The Ti interstitial in baddeleyite-type HfO2 (defect charge +1, electron spin 1/2, point symmetry close to Ci) was studied in r2SCAN on HSE06 geometries, where its total spin-up minus spin-down population of the Hf atoms equals 0.12 electrons, its total spin-up minus spin-down population of the O atoms equals 0.22 electrons and its total spin-up minus spin-down population of the Ti atoms equals 0.66 electrons.
Within transition-state theory on ωB97M-V//r2SCAN+rVV10, the reaction O-H* + Ru(dmbd)(CO)3 → O-Ru(CO)3(dmbd·H)* (Ru(dmbd)(CO)3 = tricarbonyl(2,3-dimethylbutadiene)ruthenium) at a full inhibitor layer of trimethoxy(propyl)silane (bound by Si(nPr)(OMe)3 + H* → SiC5H13O2* + CH4O; 2.8 per nm²), less one molecule per cell, on amorphous SiO2 with 4.1 OH/nm² (1.45 nm² surface unit cell, gas-phase pressure of 10 Pa) (remark: not checked against measurements; an unconfirmed saddle; one patch of a glass that a learned potential made; the slab has a lower form; with estimated vibrations) is found to have a log10 of the first-order rate constant for reaction of the adsorbed species, in s⁻¹, at 250 °C of -8.7.
Within ωB97M-V/SMD//B3LYP-D4, the sixth transition state in the aqueous cleavage of the Si-N bond of Si(NH2)2(OH)-N(SiH3)2 (a cluster model of silicon nitride) by HF with H3O⁺ (3 further explicit waters, etchant at 1 mol/L, its parts already together, associative path; at this point: Si-N breaks) is found to have a Wiberg bond order between the central Si and the leaving N of 0.14, a partial charge on the central Si from IAO population analysis of 1.86 e and an IAO charge on the leaving N of -1.15 e.
a Si dangling bond (backed by two Si and one Ge) near the interface of HfO2/SiO2 on Si0.5Ge0.5(001) strained to Si (0.6 Å into the Si0.5Ge0.5 from interface 4, the lower (001) face of Si0.5Ge0.5 against SiO2) was studied in HSE (remark: one site in one model; this method failed its lab check on Si and SiC), where its U_eff (q = 0) equals 0.66 eV.
Within r²SCAN, a vacancy on the N sublattice next to C substituting for N in beta-Si3N4 in P63/m, no. 176 (most stable geometry for each charge state) (remark: not checked against measurements) is found to have a relaxation volume of the defect with charge 0 of 0.8 Å3, a slope of the defect formation energy versus biaxial strain in the (001) plane (tensile positive) for charge state 0 of 2 meV/%, a dE_f/dε for uniaxial stress ∥ [100] (ε > 0 in tension, q = 0, min. over orientations) of -2 meV/% and a rate of change of the formation energy with uniaxial-stress tensile strain along [100], q = 0, highest value over orientations of 5 meV/%.
cubic BAs in F-43m, no. 216 was studied in HSE, where its diagonal element of the isotropic on-site force-constant matrix of As equals 21.1 eV/Å².
Within LAK on r2SCAN geometries, an O atom (bonded to 2 Ga and 1 Zn at 1.82 to 1.98 Å) in amorphous phase of In-Ga-Zn-O with 2:2:1 cation stoichiometry (melt-quench model no. 4, without defects) (remark: such values missed their lab check; a learned potential made the glass) is found to have an oxygen-17 quadrupolar coupling C_Q of 4.74 MHz.
the reaction Mo((CH3)3CN)2(N(CH3)2)2* + O* → Mo(CH3C(CH2)(CH3)N)((CH3)3CN)(N(CH3)2)2* + OH* on Mo(110) precovered with 9.1 O per nm² (supercell area of 1.75 nm²) was studied in harmonic transition-state theory on optB88-vdW//rev-vdW-DF2 (remark: the same calculation in rev-vdW-DF2 missed its lab check on clean surfaces' barriers; the layer rearranges into a higher form than its reference, and a lower one may exist; may be too fast, as any rise to the separated fragments isn't counted), where its base-10 logarithm of the per-site forward rate constant in s⁻¹ at 200 °C and unit coverages equals -4.4, its base-10 logarithm of the per-site forward rate constant in s⁻¹ at 300 °C and unit coverages equals -1.3 and its base-10 logarithm of the per-site forward rate constant in s⁻¹ at 400 °C and unit coverages equals 0.9.
the aqueous cleavage of the Si-N bond of Si(SiH3)(NH2)2-NHSiH3 (a cluster model of silicon-rich nitride) by HF (3 extra explicit H2O, [etchant] = 1 M, associative pathway) was studied in LC-ωPBE-D3(BJ)/SMD//B3LYP-D4 (remark: this method missed its lab check), where its ΔG(separated reactants → reactant complex) at 25 °C equals 2.4 kJ mol⁻¹, its Gibbs free energy at 25 °C of adduct intermediate Int1 referenced to the infinitely separated reactants equals -46.2 kJ mol⁻¹, its Gibbs free energy change from the separated reactants to the second intermediate, an adduct, at 25 °C equals -2.3 kJ mol⁻¹, its TS3 free energy referenced to the free reactants (Si-O bond making, 25 °C) equals 26.1 kJ mol⁻¹, its relative Gibbs energy of intermediate 3 (adduct, 25 °C, separated reactants = 0) equals -45.6 kJ mol⁻¹ and its G(INT4, adduct) − G(separated reactants) at 25 °C equals -16.6 kJ mol⁻¹.
Within HSE06-D3(BJ) on r2SCAN+rVV10 geometries, the ZrS2 (top)/H-MoTe2 (bottom) bilayer with antiparallel alignment and AbA BaC stacking (atomic planes listed from the bottom, A/B/C for anions, layers strained to share one in-plane unit cell) (remark: not checked against measurements) is found to have an electrostatic potential jump from the vacuum below to the vacuum above of -78.0 mV.
1.3×10²¹ cm⁻³ As-doped SiC (polytype 4H, P63mc, C-site dopant fraction 2.78%) (neutral impurity under periodic boundary conditions, hexagonal-layer site surrounded by 4 Si, site-symmetry group 3m, cell held at the undoped r2SCAN lattice, without spin-orbit coupling) was studied in HSE06 on r2SCAN geometries (remark: not checked against measurements; another form is close in energy, and other methods may prefer it), where its doped-to-undoped band velocity ratio at the Fermi surface, corrected for supercell band folding equals 1.01, its spectral weight of the band crossing EF after unfolding equals 86 %, its As-projected weight of the band at EF equals 2.8 % and its wavefunction weight of the undoped band on the replaced atom at kF equals 0.7 %.
Within r²SCAN, an In atom (bonded to 5 O; 3.68 Å from the defect) at an O vacancy (charge +2; the missing O was bonded to 1 In and 2 Zn; nearest metals Zn at 2.2 Å, In at 2.6 Å, Zn at 2.9 Å, Zn at 3.2 Å and In at 3.2 Å) in amorphous phase of In-Ga-Zn-O with 3:1:2 cation stoichiometry (remark: not checked against measurements; a learned potential made the glass; without the cell's charged background, about 0.2 eV higher per unit of positive charge; with the core hole its sign may differ) is found to have an initial-state In 1s core-level shift (CLS) from the mean In binding energy in the defect-free film of 0.46 eV and an initial-state contribution to the In 1s binding energy shift, referenced to the same atom with no defect present of 0.07 eV.
Within DD-RSH-CAM, Er substituting for Hf in ordered Hf0.5Zr0.5O2 in P-1, no. 2 (ordered alloy) (remark: this method missed its lab check; 4f levels left out) is found to have a transition level ε(+/-) measured from the VBM of 1.54 eV and a transition level ε(+/-) measured down from the CBM of 4.97 eV.
an isolated pair of neutral Ar and Sn atoms (lowest electronic state found, head-on collision, by centre-of-mass energy) was studied in scalar-relativistic ωB97M-V (remark: not checked against measurements), where its distance of closest approach at 1000 eV equals 0.592 Å and its distance of closest approach at 3000 eV equals 0.3993 Å.
Within r2SCAN-D4//ωB97X-D3(BJ), the gas-phase reaction C6H5NH2 + Si(O)(OSiH3)2 → Si(OH)(OSiH3)2(NHC6H5) (second reactant: a molecular model of a silanone, which is an Si=O; surface modeled: silica) (remark: not checked against measurements) is found to have an enthalpy change from reactants to products at 298 K of -258.4 kJ mol⁻¹.
Within transition-state theory on RPBE, an isolated Mo adatom on Co(0001) under 3% biaxial tensile strain (remark: not checked against measurements; functionals disagree on its spin) is found to have a Γ_hop per path in the easiest direction at 25 °C of 1.4e+07 s⁻¹, a Γ_hop per path in the easiest direction at 100 °C of 1.7e+08 s⁻¹, a Γ_hop per path in the easiest direction at 250 °C of 2.9e+09 s⁻¹ and a Γ_hop per path in the easiest direction at 400 °C of 1.4e+10 s⁻¹.
Within HSE06 on r2SCAN+rVV10 geometries, tetragonal (P42/nmc) ZrO2 with La on 6.25% of the cation sites, Gd on 6.25% of the cation sites and compensating vacancies on 3.12% of the O sites (stress-free, one quasi-random Zr28La2Gd2O62 cell) (remark: the same calculation in r2SCAN+rVV10 missed its lab check; the polar phase is strongly distorted) is found to have a total energy difference with respect to the polar Pca2_1 polymorph of -27.3 meV per formula unit.
Within ωB97M-V/SMD//B3LYP-D4, the second intermediate in the aqueous cleavage of the Si-N bond of Si(NH2)2F-NHSiH3 (a cluster model of silicon nitride) by F⁻ (6 further explicit waters, etchant at 1 mol/L, associative path; at this point: adduct) is found to have a Wiberg bond order between the central Si and the leaving N of 0.68, a partial charge on the central Si from IAO population analysis of 1.79 e, an IAO charge on the leaving N of -1.16 e and a new-bond Si–O Wiberg index of 0.54.
An O atom (bonded to 2 In and 1 Zn; 3.11 Å from the defect) at an O vacancy (charge 0; the missing O was bonded to 2 In and 1 Ga; nearest metals In at 1.7 Å, Ga at 1.7 Å, In at 1.8 Å, Zn at 3.4 Å and In at 3.8 Å) in InGaZnO4 (amorphous, low density, 4.75 g/cm³) was studied in r²SCAN (remark: not checked against measurements; a learned potential made the glass; with the core hole its sign may differ), where its initial-state O 1s core-level shift (CLS) from the mean O binding energy in the defect-free film equals -0.26 eV and its initial-state contribution to the O 1s binding energy shift, referenced to the same atom with no defect present equals 0.03 eV.
Within HSE, the Fe interstitial in zinc-blende AlP (remark: a lower state may be missing; this method missed its lab check on levels) is found to have a spectral width of the emission at T = 300 K (e⁻ capture, initial q = +2) of 0.27 eV.
Within rev-vdW-DF2, CH3CHO adsorbed on Al-terminated RuAl(100) (remark: this method missed its lab check on binding energies) is found to have a harmonic Gibbs free energy of adsorption at 10 Pa and 200 °C of -0.36 eV, a harmonic Gibbs free energy of adsorption at 10 Pa and 300 °C of -0.09 eV and a harmonic Gibbs free energy of adsorption at 10 Pa and 400 °C of 0.18 eV.
gaseous RhBr(CO)3⁻ (doublet, anion of: bromotricarbonylrhodium) was studied in ωB97X-D3(BJ), where its charge on the Rh atom from Hirshfeld population analysis (HPA) equals 0.08 e, its charge on the Br atom from Hirshfeld population analysis (HPA) equals -0.50 e, its least positive Hirshfeld partial charge among the CO ligands equals -0.22 e, its most positive carbonyl ligand charge (Hirshfeld) equals -0.18 e, its Hirshfeld atomic spin population of rhodium equals 0.44 and its Hirshfeld atomic spin population of bromine equals 0.09.
Within RPBE, Al in Fm-3m, no. 225 ([100] compression with full transverse and shear relaxation) is found to have a compressive true stress σ_true at 0.8% compressive strain of 0.55 GPa, a compressive true stress σ_true at 2% compressive strain of 1.39 GPa, a compressive true stress σ_true at 4% compressive strain of 2.92 GPa, a compressive true stress σ_true at 6% compressive strain of 4.48 GPa, a compressive true stress σ_true at 8% compressive strain of 6.05 GPa and a compressive true stress σ_true at 10% compressive strain of 7.54 GPa.
gaseous TiF4(NH3)⁺ (doublet, in loosely held pieces, cation of: amminetetrafluorotitanium) was studied in ωB97X-D3(BJ), where its zero-point vibrational energy (ZPVE) equals 1.196 eV.